DFT results

Formula	Symmetry	Case	Theory	Remark	Result
intermetallic Fe3Co2Pt3Ni4	Pm, monoclinic	V(Co)^{×} center (next to 4 Fe, 5 Ni and 3 Pt), supercell size: 24 atoms, reference: pure elements	DFT-PBEsol	-	E_f 1.72 eV
(100)-oriented intermetallic Sc5Co surface	C2/m, monoclinic	10.1 Å slab	PET-OMat-S (machine-learned potential)	-	surface formation energy 0.83 J/m^2
silver gallium aluminum selenide Ag2GaAlSe4	I-4, tetragonal	Ag(Ga)^{×} center, supercell size: 32 atoms, reference: pure elements	DFT-r2SCAN	-	E_f 2.75 eV
Al4CO4 (aluminum tetraoxycarbide)	Cmc2_1, orthorhombic	Pd(Al) center (site 2 of 3), 1 in every 24 substituted	AM05	-	net spin magnetization integrated over the cell 1 μ_B; maximum atom-resolved spin moment 0.508 μ_B
intermetallic CaCuSn	P31m, trigonal	Ca(i)^{×} center, supercell of 27 atoms	r2SCAN+SOC	-	density of electronic states g(E) within roughly 0.4 eV on either side of the Fermi level 0.415 states/eV per atom
β-cobalt(II) pyrophosphate	-	-	LDA+U	-	maximum atom-resolved spin moment 2.667 μ_B
NaSe2 (sodium tetraselenide)	I-42d, tetragonal	Mg(Na) center (site 1 of 2), 1 in every 16 substituted	DFT-PBEsol	doubtful	substitution energy E_sub -0.03 eV
intermetallic Ti10Sn7	P-31m, trigonal	-	optB88-vdW	-	density of electronic states g(E) within roughly 0.4 eV on either side of the Fermi level 0.918 states/eV per atom